* Ga5BN3P3 (Cm): GGA-PBEsol cell volume per atom 14 Å3/atom